First-principles data

Within harmonic transition-state theory on rev-vdW-DF2, the reaction Co(CO)4* → Co(CO)3* + CO* on Si-terminated CoSi2(111) precovered with 5.4 I per nm² (1.12 nm² cell) (remark: this method missed its lab check on clean surfaces' barriers; the barrier may be too high, as the path starts above the reactants' lowest state; may be too fast, as any rise to the separated fragments isn't counted) is found to have a log10 of the forward rate constant in s⁻¹ (200 °C) of 8.0, a log10 of the forward rate constant in s⁻¹ (300 °C) of 8.7, a log10 of the forward rate constant in s⁻¹ (400 °C) of 9.2 and a log10 of the reaction probability per collision from the gas (300 °C, if the layer doesn't block it) of -0.5.
Rh(CH2CHCH2)3* → Rh(CH2CHCH2)2(CH2CHCH)* + H* on Rh(211) precovered with 7.9 NH/nm² (surface cell area 1.78 nm²) was studied in harmonic transition-state theory on rev-vdW-DF2 (remark: this method missed its lab check on clean surfaces' barriers; an adsorbed state may be short-lived; the layer rearranges into a higher form than its reference, and a lower one may exist; the barrier may be too low, as DFT didn't follow the whole path; may be too fast, as any rise to the separated fragments isn't counted), where its log10 of the forward rate constant in s⁻¹ (200 °C) equals 3.0, its log10 of the forward rate constant in s⁻¹ (300 °C) equals 4.7 and its log10 of the forward rate constant in s⁻¹ (400 °C) equals 6.0.
the reaction Ir(EtCp)(cod)* → Ir(cod)* + (EtCp)* on Ir(111) precovered with 3.7 CO per nm² (1.61 nm² cell, cod: 1,5-cyclooctadiene) was studied in harmonic transition-state theory on r2SCAN+rVV10//rev-vdW-DF2 (remark: the same calculation in rev-vdW-DF2 missed its lab check on clean surfaces' barriers; the barrier may be too high, as the path starts above the reactants' lowest state; DFT didn't follow the whole path; may be too fast, as any rise to the separated fragments isn't counted), where its log10 of the forward rate constant in s⁻¹ (200 °C) equals 0.5, its log10 of the forward rate constant in s⁻¹ (300 °C) equals 2.7 and its log10 of the forward rate constant in s⁻¹ (400 °C) equals 4.3.
N2H4* dissociation to 2 NH2* on the Ru(0001) surface covered with 9.8 CO per nm² (surface cell area 1.02 nm²) was studied in harmonic transition-state theory on RPBE//rev-vdW-DF2, where its log10 of the forward rate constant in s⁻¹ (200 °C) equals 5.5, its log10 of the forward rate constant in s⁻¹ (300 °C) equals 6.9, its log10 of the forward rate constant in s⁻¹ (400 °C) equals 8.0 and its log10 of the backward rate constant in s⁻¹ (300 °C, per site at unit coverages) equals -3.5.
the reaction MoH2(EtCp)2* + O* → MoH2(cyclo[C(CH2CH2)CHCHCHCH])(EtCp)* + OH* on Mo(110) precovered with 9.1 O per nm² (surface cell area 1.75 nm²) was studied in harmonic transition-state theory on optB88-vdW//rev-vdW-DF2 (remark: the same calculation in rev-vdW-DF2 missed its lab check on clean surfaces' barriers; an adsorbate's ring lies on the surface, and has nearly left its metal; may be too fast, as any rise to the separated fragments isn't counted), where its log10 of the forward rate constant in s⁻¹ (200 °C, per site at unit coverages) equals -14.8, its log10 of the forward rate constant in s⁻¹ (300 °C, per site at unit coverages) equals -10.3 and its log10 of the forward rate constant in s⁻¹ (400 °C, per site at unit coverages) equals -7.1.
Within harmonic transition-state theory on r2SCAN+rVV10//rev-vdW-DF2, the reaction Ni(tmeda)Cl2* → Ni(CH3N(CH3)CH2CHN(CH3)CH3)Cl2* + H* on Ni(111) (tmeda: tetramethylethylenediamine) (remark: the same calculation in rev-vdW-DF2 missed its lab check on barriers; may be bound too weakly, as this method favours another spin; the barrier may be far too high, as the path may not begin at the reactant's lowest pose; it probably has a faster way to split; only an estimate, as no saddle converged) is found to have a log10 of the forward rate constant in s⁻¹ (200 °C) of -1.4, a log10 of the forward rate constant in s⁻¹ (300 °C) of 1.0, a log10 of the forward rate constant in s⁻¹ (400 °C) of 2.7, a log10 of the backward rate constant in s⁻¹ (300 °C, per site at unit coverages) of -5.5 and a log10 of the reaction probability per collision from the gas (300 °C) of 0.0.
Within harmonic transition-state theory on rev-vdW-DF2, the reaction SiH3CH3* → SiH2CH3* + H* on Ni-terminated δ-Ni2Si(100) (axes b < a < c) precovered with 2.9 CH2CHCH2 per nm² (1.05 nm² cell) (remark: this method missed its lab check on clean surfaces' barriers; the layer rearranges into a higher form than its reference, and a lower one may exist) is found to have a log10 of the forward rate constant in s⁻¹ (200 °C) of 13.0, a log10 of the forward rate constant in s⁻¹ (300 °C) of 13.0, a log10 of the forward rate constant in s⁻¹ (400 °C) of 13.0, a log10 of the backward rate constant in s⁻¹ (300 °C, per site at unit coverages) of 12.0 and a log10 of the reaction probability per collision from the gas (300 °C, if the layer doesn't block it) of 0.0.
Ru(CO)4(ads) → Ru(CO)3(ads) + CO(ads) on the Al-terminated (100) surface of RuAl at a CH3 precoverage of 5.6 nm⁻² (surface cell area 1.07 nm²) was studied in harmonic transition-state theory on RPBE//rev-vdW-DF2 (remark: the layer rearranges into a higher form than its reference, and a lower one may exist; may be too fast, as any rise to the separated fragments isn't counted; the reactant is unbound in this method, so this means little), where its log10 of the forward rate constant in s⁻¹ (200 °C) equals 11.8, its log10 of the forward rate constant in s⁻¹ (300 °C) equals 12.0 and its log10 of the forward rate constant in s⁻¹ (400 °C) equals 12.1.
the reaction Al(CH3CH(CH2)CH3)2* + CuI* → Al(CH3CH(CH2)CH3)2I* + Cu* on Al/Cu-terminated η2-CuAl(001) (axes b < c < a) was studied in harmonic transition-state theory on rev-vdW-DF2 (remark: this method missed its lab check on barriers), where its log10 of the forward rate constant in s⁻¹ (200 °C, per site at unit coverages) equals 6.8, its log10 of the forward rate constant in s⁻¹ (300 °C, per site at unit coverages) equals 7.8, its log10 of the forward rate constant in s⁻¹ (400 °C, per site at unit coverages) equals 8.6 and its log10 of the backward rate constant in s⁻¹ (300 °C, per site at unit coverages) equals 10.9.
the elementary step Mo(CO)3* → Mo(CO)2* + CO* over Mo/Si-terminated MoSi2(110) (tetragonal phase) was studied in harmonic transition-state theory on optB88-vdW//rev-vdW-DF2 (remark: the same calculation in rev-vdW-DF2 missed its lab check on barriers; no saddle, and the path may rise further), where its log10 of the forward rate constant in s⁻¹ (200 °C) equals 8.0, its log10 of the forward rate constant in s⁻¹ (300 °C) equals 9.1, its log10 of the forward rate constant in s⁻¹ (400 °C) equals 9.8 and its log10 of the backward rate constant in s⁻¹ (300 °C, per site at unit coverages) equals 3.8.